Simulation summary

gaseous BMeF2, name: difluoro(methyl)borane
functional: binary-encounter-Bethe (BEB) theory on Hartree-Fock orbitals with an ωB97M-V threshold
remark: not checked against measurements
peak total electron-impact ionization cross section: 5.98 Å²
electron energy at the peak of the ionization cross section: 99 eV

cristobalite-like GeSe2 in I-42d, vanadium (V, which isn't a vacancy) on Ge's site
functional: r²SCAN+rVV10 with HSE06 band edges
remark: such peaks were too low in GaN; this method missed its lab check on levels
emission peak if radiative (hole capture at charge -1): 1.08 eV

dissociation of WF$_{2}$Cl$_{4}$ into WF$_{2}$Cl$_{3}$ and Cl in the gas phase
functional: r²SCAN-D4//ωB97X-D3(BJ)
remark: not checked against measurements
bond dissociation energy at 0 K: 2.77 eV

the reaction Ti(CH3CH(CH3)O)4(NH3)* → Ti(CH3CH(CH3)O)4* + NH3* on N/Ti-terminated TiN(100)
functional: optB88-vdW//rev-vdW-DF2
remark: this method puts whole depositions too far uphill
reaction energy (each species adsorbed separately): -0.32 eV

the aqueous cleavage of the Ge-O bond of Ge(OH)2F-OGe(OH)3 (a cluster model of GeO2) by HF, 3 further explicit waters, etchant at 1 mol/L, associative path
functional: ωB97M-V/SMD//B3LYP-D4
remark: this method missed its lab check
Gibbs energy of the fourth intermediate relative to the separated reactants (adduct, 25 °C): 15.5 kJ/mol
Gibbs energy of the fifth intermediate relative to the separated reactants (adduct, 25 °C): 14.7 kJ/mol
Gibbs energy of the sixth transition state relative to the separated reactants (Ge-O breaks, 25 °C): 16.9 kJ/mol
Gibbs energy of the product complex relative to the separated reactants (25 °C): 0.8 kJ/mol

SiO$_{2}$ (amorphous, ordinary density, from bond switching), reaction Si-O + H2O → Si-OH + H-O of one molecule with one Si-O bond, at one 1.62 Å bond picked as typical, with the attacked Si bonded to 4 O, and the leaving O to 2 Si at an angle of 157° to the bond
functional: PBE0-D3(BJ) on r²SCAN+rVV10 geometries
remark: the glass is a bond-switching model
calculated gap of the cell at Γ (before the molecule comes): 8.31 eV
calculated gap of the cell at Γ (with the molecule beside it, before it reacts): 7.75 eV
calculated gap of the cell at Γ (at the transition state): 7.63 eV
calculated gap of the cell at Γ (in the product): 8.17 eV

isolated neutral Si–Nb atom pair, lowest electronic state found, head-on collision, by centre-of-mass energy
functional: scalar-relativistic CCSD(T)
remark: not checked against measurements
distance of closest approach (at 1000 eV): 0.519 Å
distance of closest approach (at 3000 eV): 0.3459 Å

*CHOH → *HCO + *H on theta-CuAl$_{2}$(001) (Al-terminated)
functional: harmonic transition-state theory on r²SCAN+rVV10//rev-vdW-DF2
remark: the same calculation in rev-vdW-DF2 missed its lab check on barriers
log10 of the forward rate constant in s⁻¹ (200 °C): 5.9
log10 of the forward rate constant in s⁻¹ (300 °C): 7.1
log10 of the forward rate constant in s⁻¹ (400 °C): 8.0
log10 of the backward rate constant in s⁻¹ (300 °C, per site at unit coverages): 3.7

initially bare Cu(110), after adsorbing 11.2 O per nm², 0.72 nm² cell
functional: r²SCAN+rVV10
remark: a rebuilt layer, which a real surface needn't reach; r2SCAN+rVV10's magnetism here may be an artefact
mean Bader charge (added O bonded to 4 Cu): -1.07 e
mean O-Cu bond length (added O bonded to 4 Cu): 1.960 Å

the gas-phase dissociative electron attachment e⁻ + WOF → WO⁻ + F
functional: B2GP-PLYP-D3(BJ)//ωB97X-D3(BJ)
remark: not checked against measurements
thermochemical threshold energy at 0 K: 4.96 eV

gas-phase ion-pair formation e⁻ + GaHMeCl → GaHCl⁺ + CH3⁻ + e⁻
functional: CCSD(T)//ωB97X-D3(BJ)
remark: not checked against measurements
thermochemical threshold energy at 0 K: 10.71 eV

the reaction AlH3I* → AlH3* + I* on Al-terminated γ-TiAl(110)
functional: rev-vdW-DF2
remark: this method missed its lab check; a bond is so stretched that an adsorbate may be little more than its pieces
activation barrier from the adsorbed reactant: 0.52 eV